DFT results

Task: estimate the r²SCAN result for the Pb3SnSe2Te2(010) surface [Cm] (t_film = 11.0 Å).
Answer: CBM depth below vacuum 3.86 eV

Q: What does GGA-PBEsol give for the ordered GaP0.5Sb0.5(010) surface [Cm] (t_film = 4.1 Å)?
A: The CBM depth below vacuum is 3.77 eV.

Task: estimate the rVV10 result for a 2D slab of ZnPSeS2 [C2/m] (layer number N = 1).
Answer: CBM depth below vacuum 4.32 eV

Task: estimate the HSE12s result for a 2D slab of GeBi2S2Te2 [R3m] (layer number N = 1) (remark: doubtful).
Answer: CBM depth below vacuum 3.95 eV